formula; space group; method; volume [Å³/atom]
Cs2 Lu2 S1 Sb2; I4/mmm, No. 139; r²SCAN+rVV10; 36
NaLi6SbO6; R-3m; DFT (r2SCAN); 10